DFT results

## Cs<sub>2</sub>KMoBrF<sub>5</sub> in I4mm
DFT-r2SCAN results
remark: doubtful: the cell and its end members may not have kept one structure
energy of mixing from Cs2KMoBr6 and Cs2KMoF6 in the Fm-3m structure: 51.10 meV/atom